Simulation summary

Formula	Symmetry	Case	Method	Lowest q = 0 optical phonon frequency ν_opt (minus sign if imaginary) [cm⁻¹]
Ca2ZnNi2	Immm	in the unit cell of Ca2MgNi2	PET-OMat-S (machine-learned potential)	29.32